Computed values

formula  case  theory  remark  zinc-67 quadrupolar coupling C_Q [MHz]
amorphous InGaZnO4 with a low mass density of 5.24 g cm⁻³  Zn atom (bonded to 4 O at 1.93 to 2.11 Å), quenched, defect-free, sample ID 8  HSE06 on r2SCAN geometries  such values missed their lab check; a learned potential made the glass  18.4